clean alpha-Al₂O₃ (0001), ordered monolayer of the sulfonic acid C8H18O3S (R-SO3H → RSO3* + H*, R = octyl, H* on a surface anion), 2.56 molecules per nm², 1 per cell by rev-vdW-DF2 (remark: this kind of calculation missed its lab check; such changes were mostly too negative) => surface-dipole contribution to the work function change on coating (vacuum-level step, no band bending) -0.32 eV
bare Cu(100), ordered monolayer of the sulfonic acid C12H26O3S (R-SO3H → RSO3* + ½ H2, R = dodecyl), 3.94 molecules per nm², 1 per cell by r²SCAN+rVV10 on rev-vdW-DF2 geometries (remark: this kind of calculation missed its lab check; such changes were mostly too negative) => work function shift relative to the uncoated surface -2.02 eV